DFT results

rhombohedral ordered Pd4Ga3Sn0.5Ge0.5 [R3] ((0001) in-plane biaxial strain of +1%) was studied in r2SCAN meta-GGA, where its V/N equals 15.5 Å3/atom.
hexagonal ordered Mg0.875Zn0.125 [P-6m2] ([1-100] axis strained uniaxially by +1%) was studied in DFT (PBEsol), where its mean lateral strain ε_lat equals -0.208 %.